Simulation summary

Crystal, Space group, Theory, Average imaginary part of the interband relative permittivity (800–2500 nm)
monoclinic LaPdSn2, "P21/m, monoclinic", r2SCAN meta-GGA, 22